Computed values

formula & symmetry & case & functional & remark & result & experiment \\
\hline
ZrTaNiSi3 & Amm2 & - & r2SCAN-L & - & calculated bandgap 0.00 eV & - \\
InZnPtZr & No. 216 & - & DFT-r2SCAN & - & volume per atom 17.9 A^3/atom & - \\
LaPtI & P-3m1 & - & rVV10 & - & calculated bandgap 1.06 eV & - \\
Sn3V2S7Se3 & No. 156 & - & DFT (LDA) & - & D(E) averaged from about 0.4 eV below to about 0.4 eV above EF 0.419 states/eV per atom; spin polarisation of the electronic states near the Fermi level 67.63 %; maximum site-projected spin moment 1.133 μB & - \\
V2S3Te & No. 156 & - & rSCAN & - & magnetization M 0.39 μ_B/atom & - \\
HfPb2O4 & No. 135 & lattice parameters set to Sn2HfO4 values & DFT-r2SCAN & without LO-TO splitting & highest Γ-point phonon frequency 664 cm-1 & - \\
In3Ga2As2Bi3 & No. 160 & - & DFT-PBEsol & - & ΔHf -0.02 eV/atom & - \\
rock-salt titanium carbide & - & uniaxial [111] strain of +2% & DFT-PBEsol & without LO-TO splitting & highest Γ-point phonon frequency 548 cm-1 & - \\
Bi2Si2O7 & No. 12 & - & DFT-PBEsol & - & electron effective mass 0.72 m0 & - \\
RhPdZnAl & P4mm & +1.5% uniaxial strain along [110] & DFT-PBEsol & - & calculated bandgap 0.00 eV & - \\
SnGeO2 & P4/nmm & +2% uniaxial strain along [100] & rev-vdW-DF2 & - & lowest ω_opt(Γ) (< 0 if imaginary) -37.70 cm-1 & - \\
Rb2HOBr & No. 11 & uniaxial [001] strain of +1% & revTPSS & - & calculated bandgap 3.85 eV & - \\
PtNi3 & R-3m & - & HISS & - & magnetization M 0.83 μ_B/atom & Ni0.75Pt0.25 (alloy): saturation moment per atom 0.44 μB \\
potassium fluoroselenite & No. 11 & uniaxial [100] strain of +0.8% & evGW0@r2SCAN & - & calculated smallest direct gap 7.583 eV & - \\
hafnium germanate & No. 88 & biaxial ε∥ = +1.2%, (001) plane & DFT-PBEsol & without LO-TO splitting & highest Γ-point phonon frequency 751 cm-1 & - \\
MgAgAuY & No. 216 & - & PET-OMat-S (machine-learned potential) & - & G_Hill 11.74 GPa; aggregate Young's modulus Y (VRH) 33.38 GPa; elastic stiffness coefficient c11 87.57 GPa; elastic stiffness coefficient c12 62.57 GPa; elastic stiffness coefficient c44 11.26 GPa; ν (Hill average) 0.421 & - \\